{"formula": "In4Hf9N6", "sg": "P-6m2", "xc": "DFT-r2SCAN", "heat of formation [eV/atom]": -1.31}